Task: estimate the r2SCAN+rVV10 result for the reaction Ge-Se + HF → Ge-F + H-Se of one molecule with one Ge-Se bond in GeSe2 in the amorphous state (for one representative 2.38 Å Ge–Se bond, attacked Ge coordinated by 4 Se, leaving Se by 2 Ge, Ge–Se–Ge angle 80°) (remark: this method missed its lab check on reaction energies; a learned potential made the glass).
Answer: free energy of reaction (each gas at 1 bar, 25 °C) 0.70 eV, free energy of reaction (each gas at 1 bar, 400 °C) 1.22 eV and free energy of reaction (each gas at 1 bar, 900 °C) 1.89 eV

Task: estimate the r2SCAN+rVV10 result for the reaction P-O + H2S → P-SH + H-O of one molecule with one P-O bond in borophosphosilicate glass (Si28B6P4O75, B:P:Si = 3:2:14) (for cleavage of one typical 1.57 Å bond between the P under attack (bound to 4 O) and the departing O (bound to 1 P and 1 Si, bond angle 123°)) (remark: this method missed its lab check on reaction energies; the glass is a bond-switching model).
Answer: free energy of reaction (each gas at 1 bar, 25 °C) 1.23 eV, free energy of reaction (each gas at 1 bar, 400 °C) 1.85 eV and free energy of reaction (each gas at 1 bar, 900 °C) 2.63 eV